Computed values

When an O atom (in C5HF6O2, which has no bond to the surface; bonded to C; accepting an H bond from O; one of 2 alike) of reacted hexafluoroacetylacetone (enol) (split into C5HF6O2 (with no bond to the surface) and H (on N)) on amorphous Si2N2O with 1.7 NH2, 3.4 OH and 3.4 NH per nm² (0.85 nm⁻² coverage) is calculated with HSE06 ΔSCF on r2SCAN+rVV10 geometries (remark: not checked against measurements; one small patch, and a learned potential made the glass; the surface is metastable, as it has a lower form; other products may be lower), the core-level O 1s binding-energy shift (relative to O bonded to C in gaseous Hhfac) is -3.03 eV.
When fluorine incorporated on the oxygen sublattice next to the lanthanum vacancy in A-type lanthanum oxide (charge -2, on the O site with 4 La at 2.37 to 2.45 Å, atom: O with 3 La at 2.28 to 2.32 Å, 2.5 Å from the defect) is calculated with r2SCAN ΔSCF (remark: such values missed their lab check), the core-level O 1s binding-energy shift (relative to the same site in the perfect crystal) is -0.59 eV, the core-level O 1s binding-energy shift (relative to the mean over O's sites in the perfect crystal) is -0.46 eV, the initial-state part of the O 1s shift (relative to the same site in the perfect crystal) is -0.56 eV and the final-state (screening) part of the O 1s shift (relative to the same site in the perfect crystal) is -0.03 eV.
When nitrogen incorporated on the oxygen sublattice in m-hafnium oxide (charge -1, on the O site with 4 Hf at 2.14 to 2.25 Å, atom: O with 3 Hf at 2.02 to 2.15 Å and 1 N at 2.57 Å, 2.6 Å from the defect) is calculated with r2SCAN ΔSCF (remark: such values missed their lab check), the core-level O 1s binding-energy shift (relative to the same site in the perfect crystal) is -0.38 eV, the core-level O 1s binding-energy shift (relative to the mean over O's sites in the perfect crystal) is -0.63 eV, the initial-state part of the O 1s shift (relative to the same site in the perfect crystal) is -0.34 eV and the final-state (screening) part of the O 1s shift (relative to the same site in the perfect crystal) is -0.04 eV.
When an O atom (in ClMoO2; bonded to Mo; accepting an H bond from O; one of 2 alike) of the adsorbed product of the step O-H* + MoO2Cl2 → O-MoO2Cl* + HCl on 4H-SiC(0001) with a monolayer of OH (one on each top Si site) (1.02 nm⁻² coverage) is calculated with r2SCAN ΔSCF on r2SCAN+rVV10 geometries (remark: not checked against measurements; an idealized termination; the product may have lower forms; less sure, as electrons probably drifted into a level that the hole pulls down), the core-level O 1s binding-energy shift (relative to O bonded to Mo in gaseous MoO2Cl2) is -3.03 eV and the final-state (screening) part of the O 1s shift (relative to O bonded to Mo in gaseous MoO2Cl2) is -1.48 eV.